DFT results

PET-OMat-S (machine-learned potential) gives TaMnRhAl [F-43m] (with the lattice vectors of TaMnCoAl) a longitudinal speed of sound in a polycrystal of 6.476 km/s, a transverse speed of sound in a polycrystal of 3.527 km/s and an elastic Debye temperature of 497.1 K.
DFT-r2SCAN predicts that HNiO2 [Cmcm] has a density of 4.968 g/cm³, a mean distance to the nearest neighbour of 1.549 Å, a lattice constant a of 2.798 Å, a lattice constant b of 10.87 Å, a lattice constant c of 4.030 Å and a mean distance from the Ni site to its 6 nearest neighbours of 1.938 Å. In experiments on HNiO2 (β), the density is 4.62 g/cm³ (powder, X-ray diffraction).
LAK gives GaAlN2 [P3m1] ((0001) plane strained biaxially by -3.6%, remaining dimensions unchanged) an electron effective mass of 0.29 m_e.
DFT-PBEsol predicts that wurtzite CdSe [P63mc] (ε_[0001] = -1.5%, uniaxial) has a lattice constant a of 4.316 Å, a lattice constant c of 6.908 Å, a density of 5.703 g/cm³, a mean distance to the nearest neighbour of 2.626 Å, a shortest distance from Se to its first shell of neighbours of 2.626 Å and a longest distance from Se to its first shell of neighbours of 2.626 Å. In experiments on unstrained CdSe (P63mc), a = 6.05 Å and the density is 5.66 g/cm³.
DFT-PBEsol predicts that NaBeSb [P63/mmc] ((0001) plane strained biaxially by -2.4%, remaining dimensions unchanged) has a lowest optical phonon at the zone centre (negative if imaginary) of 50.90 cm⁻¹.
DFT-PBEsol predicts that Hf4WC5 [R-3m] (biaxially strained by +0.5% in the (0001) plane) has a lattice constant a of 3.229 Å, a lattice constant c of 39.30 Å, a density of 13.45 g/cm³, a mean distance to the nearest neighbour of 2.265 Å, a shortest distance from Hf to its first shell of neighbours of 2.285 Å and a longest distance from Hf to its first shell of neighbours of 2.305 Å.
DFT-r2SCAN predicts that Ag3SBr [R3] (with the lattice vectors of Ag3SI) (remark: doubtful) has a hole mass (harmonic mean over directions) of 1.848 m_e.
DFT-PBEsol gives Fe8PtNi3 [P-3m1] (ε_[0001] = -1.5%, uniaxial) a mean transverse strain of 0.429 %.
DFT-PBE predicts that tetragonal zircon BiVO4 [I41/amd] (-2.4% uniaxial strain along [110]) has a static dielectric constant of 46.7. Experiment gives unstrained BiVO4 (C2/c) a static permittivity of 68 (ceramic, microwave frequency).
DFT-HSE06 gives hexagonal La2O3 [P-3m1] (biaxially strained by +0.5% in the (0001) plane) a theoretical smallest direct gap of 5.412 eV. In the lab, La2O3 (C-form, Ia-3) shows an optical gap of 5.6 eV (film, onset of strong absorption, UV absorption edge).
DFT-PBEsol gives VRuSi [F-43m] (with the lattice vectors of VNiSi) a theoretical band gap of 0.00 eV.
MACE-MPA-0+D3(BJ) (machine-learned potential) predicts that InGaSSe [P3m1] (biaxially strained by +3% in the (0001) plane) has a volume of 27.4 Å³/atom.
DFT-HSE06 predicts that ScInSi2O7 [C2] (under 12 GPa pressure) has a theoretical smallest direct gap of 5.810 eV.
DFT (LDA) predicts that VSe2 [P-3m1] (remark: not the ground state) has an elastic constant C12 of 35.12 GPa, an elastic constant C13 of 23.31 GPa, an elastic constant C33 of 43.05 GPa, an elastic constant C44 of 19.80 GPa, a largest spin moment on one atom of 0.293 μB and a Poisson's ratio (Hill average) of 0.221.
DFT-PBEsol gives Y2CoTiO6 [Fm-3m] a magnetic moment of 0.08 μB/atom.
SCAN predicts that SrNi2As2 [I4/mmm] (on the lattice of SrCr2As2) has a density of states within about 0.2 eV of the Fermi level of 0.843 states/eV per atom.